First-principles data

| formula | symmetry | case | functional | result |
|---|---|---|---|---|
| HfPtAl | P63/mmc | on the lattice of TiPtAl | r2SCAN+SOC | density of electronic states g(E) within roughly 0.2 eV on either side of the Fermi level 0.445 states/eV per atom |
| Sr2SnO4 (strontium orthostannate) | Cmce | - | DFT (PBEsol) | mean electronic dielectric constant ε∞ 3.978; long-wavelength index of refraction (isotropic average) 1.995 |
| HfNb2Se5Te | Cm | - | rVV10 | density of electronic states g(E) within roughly 0.2 eV on either side of the Fermi level 0.604 states/eV per atom; modulus of rigidity (Hill average) 22.48 GPa; Young's modulus E in the Hill approximation 56.51 GPa; Poisson's ratio (Hill) 0.257 |
| AgNi4W | F-43m | - | DFT (r2SCAN) | resistivity ρ at 300 K 47.9 μΩ cm |